## gas-phase dissociative ionization e⁻ + AlMe2Ph → AlMePh⁺ + CH3 + 2 e⁻
ωB97M-V//ωB97X-D3(BJ) results
remark: not checked against measurements
thermodynamic threshold energy at 0 K: 9.62 eV

## gas-phase dissociative ionization e⁻ + InH(NMe3) → InH + NMe3⁺ + 2 e⁻
PBE0-D3(BJ)//ωB97X-D3(BJ) results
remark: not checked against measurements
thermodynamic threshold energy at 0 K: 8.09 eV

## the gas-phase dissociative electron attachment e⁻ + EtOH → CH2CH2OH⁻ + H, parent molecule: ethanol
r²SCAN-D4//ωB97X-D3(BJ) results
remark: not checked against measurements
thermodynamic threshold energy at 0 K: 3.64 eV

## the gas-phase ion-pair formation e⁻ + SOBr2 → SOBr⁺ + Br⁻ + e⁻
ωB97M-V//ωB97X-D3(BJ) results
remark: not checked against measurements
thermodynamic threshold energy at 0 K: 7.65 eV

## gas-phase dissociative ionization e⁻ + ZnMe2(OMe2) → ZnMe(OMe2)⁺ + CH3 + 2 e⁻
r²SCAN-D4//ωB97X-D3(BJ) results
remark: not checked against measurements
thermodynamic threshold energy at 0 K: 8.24 eV

## dissociative electron ionisation of an isolated AuCl(PH3) molecule into AuCl⁺, neutral PH3 and 2 outgoing electrons
B2GP-PLYP-D3(BJ)//ωB97X-D3(BJ) results
remark: not checked against measurements
thermodynamic threshold energy at 0 K: 12.91 eV

## gas-phase dissociative ionization e⁻ + GaH(OEt) → GaH⁺ + OEt + 2 e⁻
r²SCAN-D4//ωB97X-D3(BJ) results
remark: not checked against measurements; a structure keeps a stray imaginary mode
thermodynamic threshold energy at 0 K: 10.73 eV

## the gas-phase dissociative electron attachment e⁻ + AsCl2(NCO) → AsCl2 + NCO⁻
PBE0-D3(BJ)//ωB97X-D3(BJ) results
remark: not checked against measurements
thermodynamic threshold energy at 0 K: -0.19 eV

## the gas-phase dissociative electron attachment e⁻ + ZrF4(PMe3) → ZrF3(PMe3) + F⁻
B2GP-PLYP-D3(BJ)//ωB97X-D3(BJ) results
remark: not checked against measurements
thermodynamic threshold energy at 0 K: 3.34 eV

## gas-phase dissociative electron attachment e⁻ + nBu → nPr⁻ + CH2, parent molecule: butyl radical
B2GP-PLYP-D3(BJ)//ωB97X-D3(BJ) results
remark: not checked against measurements
thermodynamic threshold energy at 0 K: 4.25 eV

## electron-attachment-induced fragmentation of gaseous In(NH2) into NH2⁻ and a neutral indium atom
ωB97M-V//ωB97X-D3(BJ) results
remark: not checked against measurements
thermodynamic threshold energy at 0 K: 2.37 eV

## the gas-phase dissociative ionization e⁻ + iPr-fmd → CH3CHNCHNCH(CH3)2 + CH3⁺ + 2 e⁻, parent molecule: the neutral radical of the N,N'-diisopropylformamidinato ligand
r²SCAN-D4//ωB97X-D3(BJ) results
remark: not checked against measurements
thermodynamic threshold energy at 0 K: 11.27 eV

## the gas-phase dissociative electron attachment e⁻ + TaF4(NCO) → TaF3(NCO)⁻ + F
r²SCAN-D4//ωB97X-D3(BJ) results
remark: not checked against measurements
thermodynamic threshold energy at 0 K: 4.36 eV

## dissociative electron attachment to gas-phase Ni(CO)2 producing Ni(CO)⁻ and CO
B2GP-PLYP-D3(BJ)//ωB97X-D3(BJ) results
remark: not checked against measurements
thermodynamic threshold energy at 0 K: 1.38 eV

## gas-phase dissociative electron attachment e⁻ + TaCl4(SMe) → TaCl4⁻ + SMe
B2GP-PLYP-D3(BJ)//ωB97X-D3(BJ) results
remark: not checked against measurements; a ground state's spin is unsure
thermodynamic threshold energy at 0 K: 1.19 eV

## gas-phase dipolar dissociation e⁻ + GeCl2(PH3) → GeCl2⁻ + PH3⁺ + e⁻
ωB97M-V//ωB97X-D3(BJ) results
remark: not checked against measurements
thermodynamic threshold energy at 0 K: 8.76 eV

## dissociative electron attachment to gas-phase Si(SH)3 producing Si(SH)2⁻ and SH
PBE0-D3(BJ)//ωB97X-D3(BJ) results
remark: not checked against measurements
thermodynamic threshold energy at 0 K: 1.29 eV

## the gas-phase dissociative ionization e⁻ + Ir(CO)2(NO) → Ir(CO)2⁺ + NO + 2 e⁻
CCSD(T)//ωB97X-D3(BJ) results
remark: not checked against measurements; a large triples correction; a ground state's spin is unsure
thermodynamic threshold energy at 0 K: 10.55 eV

## gas-phase dissociative electron attachment e⁻ + Zn(Me-amd) → Zn + Me-amd⁻, Me-amd: N,N'-dimethylacetamidinato
ωB97M-V//ωB97X-D3(BJ) results
remark: not checked against measurements
thermodynamic threshold energy at 0 K: -0.56 eV

## dissociative ionization of gas-phase MgF2 by electron impact to give MgF⁺ + F + 2e⁻
ωB97M-V//ωB97X-D3(BJ) results
remark: not checked against measurements
thermodynamic threshold energy at 0 K: 13.76 eV

## gas-phase dissociative ionization e⁻ + Ru(CO)4(CNMe) → Ru(CO)4 + CNMe⁺ + 2 e⁻, CNMe: methyl isocyanide
r²SCAN-D4//ωB97X-D3(BJ) results
remark: not checked against measurements
thermodynamic threshold energy at 0 K: 12.81 eV

## the gas-phase dissociative ionization e⁻ + AlI2 → AlI + I⁺ + 2 e⁻
B2GP-PLYP-D3(BJ)//ωB97X-D3(BJ) results
remark: not checked against measurements
thermodynamic threshold energy at 0 K: 11.97 eV

## the gas-phase dissociative electron attachment e⁻ + SnCl3(NEt2) → SnCl3⁻ + NEt2
B2GP-PLYP-D3(BJ)//ωB97X-D3(BJ) results
remark: not checked against measurements
thermodynamic threshold energy at 0 K: -1.53 eV

## dissociative electron ionisation of an isolated WCl3(OH) molecule into WCl3⁺, neutral OH and 2 outgoing electrons
ωB97M-V//ωB97X-D3(BJ) results
remark: not checked against measurements; a ground state's spin is unsure
thermodynamic threshold energy at 0 K: 12.47 eV

## gas-phase dissociative electron attachment e⁻ + SH(OMe) → SH⁻ + OCH3
CCSD(T)//ωB97X-D3(BJ) results
remark: not checked against measurements
thermodynamic threshold energy at 0 K: 0.29 eV

## gas-phase ion-pair formation e⁻ + Ga(NEtMe)2 → Ga(NEtMe)⁺ + NEtMe⁻ + e⁻
B2GP-PLYP-D3(BJ)//ωB97X-D3(BJ) results
remark: not checked against measurements
thermodynamic threshold energy at 0 K: 7.84 eV

## gas-phase dissociative electron attachment e⁻ + BMe3 → BMe2⁻ + CH3
ωB97M-V//ωB97X-D3(BJ) results
remark: not checked against measurements
thermodynamic threshold energy at 0 K: 4.43 eV

## the gas-phase ion-pair formation e⁻ + C2F5COF → CF2CFO⁻ + CF3⁺ + e⁻, parent molecule: pentafluoropropionyl fluoride
ωB97M-V//ωB97X-D3(BJ) results
remark: not checked against measurements
thermodynamic threshold energy at 0 K: 10.49 eV

## dissociative electron ionisation of an isolated VO(OH)2 molecule into VO(OH)⁺, neutral OH and 2 outgoing electrons
CCSD(T)//ωB97X-D3(BJ) results
remark: not checked against measurements; some of this molecule's thresholds have a large triples correction
thermodynamic threshold energy at 0 K: 12.92 eV

## the gas-phase dissociative ionization e⁻ + InMe2Cl → InMe2⁺ + Cl + 2 e⁻
B2GP-PLYP-D3(BJ)//ωB97X-D3(BJ) results
remark: not checked against measurements
thermodynamic threshold energy at 0 K: 10.08 eV

## gas-phase dissociative electron attachment e⁻ + MePO3H2 → CH3P(O)OH⁻ + OH, parent molecule: methylphosphonic acid
CCSD(T)//ωB97X-D3(BJ) results
remark: not checked against measurements
thermodynamic threshold energy at 0 K: 3.29 eV

## gas-phase ion-pair formation e⁻ + hmds → (CH3)2SiNSi(CH3)3⁺ + CH3⁻ + e⁻, parent molecule: bis(trimethylsilyl)aminyl radical
PBE0-D3(BJ)//ωB97X-D3(BJ) results
remark: not checked against measurements
thermodynamic threshold energy at 0 K: 9.33 eV